When germanium on the molybdenum site in 2H-MoTe$_2$ (#194) is calculated with r2SCAN+rVV10 (remark: this charge state isn't settled), the distance between Ge and its nearest neighbor Te in the +1 charge state is 2.68 angstrom and the off-center displacement of Ge (charge state +1) is 1.10 angstrom.